DFT results

HSE06@PBE gives Mo₃O₁₂W (space group Pm) a calculated smallest direct gap of 3.940 eV.
PET-OMAD-S+D3(BJ) (machine-learned potential) gives CdHg₂Te₅Zn₂ (space group Imm2) a shear modulus (Hill average) of 15.13 GPa, a Young's modulus (Hill average) of 41.15 GPa, a Poisson's ratio (Hill average) of 0.360, a longitudinal speed of sound in a polycrystal of 3.152 km/s, a transverse speed of sound in a polycrystal of 1.475 km/s and an elastic Debye temperature of 158.0 K.
DFT (r2SCAN) gives a freestanding sheet of MoSeTe (biaxial in-plane strain ε = +1.2%) an electron affinity of 4.13 eV.
LAK predicts that Al₃AsPSb (space group P3m1) has a formation energy of -0.45 eV per atom.
PW91 gives WSbBi (space group Pmn21) a formation energy of 0.56 eV per atom.
DFT-PBEsol gives AsTaO4 (space group Pmn21) a calculated band gap of 2.06 eV.
DFT-PBE gives Fe₂Nb₉Ni₂Si (space group I4/mcm) a largest spin moment on one atom of 1.380 μB.
DFT-PBE predicts that AlGa₂O₆Sc (space group Cm) (at a pressure of 10 GPa) has a mean electron effective mass of 0.35 electron masses.
revPBE predicts that Ga₄HgS₈Zn (space group C2) has a calculated smallest direct gap of 1.725 eV.
DFT-PBE gives AlO₆ScY₂ (space group R3) (remark: doubtful) a hole mass (harmonic mean over directions) of 1.894 m_e.
DFT (r2SCAN) predicts that NbTiSi4 (space group C2/m) (-0.75% biaxial strain in the (001) plane) has a longest distance from Si to its first shell of neighbours of 2.815 Å and a strain normal to the (001) plane of 0.468 %.
DFT (LDA) predicts that O₆Si₂Ti (space group C222) (uniaxial [010] strain of -1.6%) has a volume of 15.2 Å³ per atom.